{"formula": "wurtzite Al₀.₆₇Sc₀.₃₃N(0001) capacitor with short-circuited Al(111) electrodes", "case": "8 cation planes thick, ordered alloy with zigzag chains of the rarer cation, fcc Al strained to fit the film, abrupt single-domain model, polarized from bottom to top, with one N moved from the film's outermost layer into the electrode at the top interface, one per 55 Å², neutral cell", "xc": "r2SCAN+rVV10", "remark": "not checked against measurements; an electrode reconstructed", "distance from the emptied site to the nearest Sc (after relaxation) [Å]": 2.11, "distance from the emptied site to the nearest Al (after relaxation) [Å]": 1.96, "distance from the moved N to the nearest Al (after relaxation) [Å]": 1.86}